Computed values

* TiSiO4 (F-43m): DFT (PBE) (remark: without LO-TO splitting) highest phonon wavenumber at q = 0 (without LO–TO splitting) 1053 1/cm